{"formula": "orthorhombic GaIn₃Mg₄Ba₂", "sg": "C222", "case": "Ag on the In site (Ag_In) (5-fold site), 1 in every 9 substituted", "xc": "r2SCAN", "energy of substitution [eV]": 0.48}
{"formula": "2H-barium nickelate", "sg": "P6₃/mmc", "case": "Rh on the Ni site (Rh_Ni), 1 in every 6 substituted", "xc": "PBEsol", "remark": "doubtful: the cell isn't fully relaxed", "energy of substitution [eV]": 0.55}